First-principles data

r2SCAN+rVV10 predicts that a free-standing (112) slab of tetragonal (P42/nmc) HfO$_{2}$ with 8 cation layers (indexed on a 3.6 × 3.6 × 5.2 Å cell, with 4 H2O taken up on each face per 36 Å² cell) (remark: not checked against measurements) has an energy of the crystal that it was cut from relative to the bulk monoclinic (P21/c) phase of 127.8 meV per cation. LDA on r2SCAN+rVV10 geometries gives a slab model of the antipolar orthorhombic Pbca Hf$_{0.5}$Zr$_{0.5}$O$_{2}$ (001) surface (free-standing, 2 cation layers) (indexed on a 10.0 × 5.2 × 5.1 Å cell, Hf and Zr in alternate planes, bare) (remark: not checked against measurements) an energy of the crystal that it was cut from relative to the bulk monoclinic (P21/c) phase of 27.2 meV per cation. one-shot HSE06 on r2SCAN+rVV10 orbitals and geometries predicts that a free-standing (001) film of 6 cation layers cut from tetragonal (P42/nmc) ZrO2 (indexed on a 3.6 × 3.6 × 5.2 Å cell, with 1 × (O replaced by 2 F) on each face per 26 Å² cell) (remark: not checked against measurements) has an energy of the crystal that it was cut from relative to the bulk monoclinic (P21/c) phase of 96.6 meV per cation.